Within DFT-PBEsol, GaPO4 (space group I-4) is found to have a lattice constant a of 4.934 Å and a unit cell dimension c of 7.428 Å.
A (001) slab of RuO2 (space group No. 136) (7.8 Å thick film) was studied in DFT-PBE, where its avg. NN distance r_NN equals 1.899 Å, its geometric slab thickness excluding atomic radii equals 6.074 Å and its minimum distance between any two atoms equals 1.845 Å.
Within PW91, an ultrathin sheet of ordered HfSTe0.25Se0.75 is found to have an EA of 4.99 eV.
Within optB88-vdW, a (100) slab of T′-phase La2CuO4 (5.9 Å thick film) is found to have an electron work function of 4.51 eV.
Within DFT (LDA), TaWC2 (space group No. 123) is found to have a near-Fermi-level density of states (DOS, window half-width ≈ 0.4 eV) of 0.394 states/eV per atom and a highest Gamma-point phonon wavenumber of the calculated cell of 653.0 1/cm.
CuAlSSe (space group No. 9) was studied in PW91 (remark: doubtful: it includes the strain energy of another functional's geometry), where its enthalpy of formation equals -0.75 eV per atom.
Neutral antisite Ga on the S sublattice in ordered GaSe0.75S0.25 (space group No. 156) (biaxially strained by -2.4% in the (0001) plane, supercell of 32 atoms, pure-element chemical potentials) was studied in PBE+D3(BJ), where its ΔE_f equals 3.29 eV.
Within DFT-PBE, ordered Mg0.5Zn0.5GeO3 (space group No. 146) is found to have a calculated energy gap of 2.72 eV.
A neutral Mn monovacancy in MnS (space group No. 166) (calculated in a cell of 28 atoms) was studied in LAK (remark: doubtful: the moment doesn't fit the electron count, so bands are partly filled on this k-mesh), where its calculated largest energy gap near the Fermi level equals 1.704 eV and its calculated energy gap between occupied and unoccupied states equals 0.000 eV.
Al substituting for Si (site 2 of 2) in Pd2Si (space group No. 157) (1/9 substitution) was studied in DFT-PBE, where its near-Fermi-level density of states (DOS, window half-width ≈ 0.4 eV) equals 0.266 states/eV per atom.
Within HSE06@PBE, a (001) slab of MgHf2O5 (space group No. 63) (10.4 Å thick film) is found to have a calculated lowest direct bandgap of 5.378 eV.
CsTlIBr2 (space group No. 123) was studied in DFT-PBE, where its near-Fermi-level density of states (DOS, window half-width ≈ 0.4 eV) equals 0.217 states/eV per atom.
In experiments on GaAs (F-43m), the electron affinity is 4.07 eV (300 K). A (10-10) slab of wurtzite GaAs (6.9 Å thick film) was studied in HSE06@PBE, where its EA equals 3.53 eV.
ordered Ge0.5Si0.5C (space group No. 122) was studied in DFT-r2SCAN, where its calculated energy gap equals 1.86 eV.
Within DFT-PBE, Hf4AuCu (space group No. 12) is found to have a near-Fermi-level density of states (DOS, window half-width ≈ 0.2 eV) of 0.493 states/eV per atom.
Within DFT-r2SCAN, a (10-10) slab of hexagonal CdTe (4.0 Å thick film) is found to have an avg. NN distance r_NN of 2.771 Å, a geometric slab thickness excluding atomic radii of 2.053 Å and a minimum distance between any two atoms of 2.771 Å.